Simulation summary

| Crystal | Symmetry | System | Theory | Smallest separation between any niobium atom and another atom [angstrom] |
|---|---|---|---|---|
| B-Nb2O5 | C2/c | - | PBE+D3(BJ) | 1.807 |
| NbAs2 | C2/m | started as C2/m | GGA-PBE | 2.679 |
| SbNbO4 | P21/c | started as P-1 | r²SCAN | 1.797 |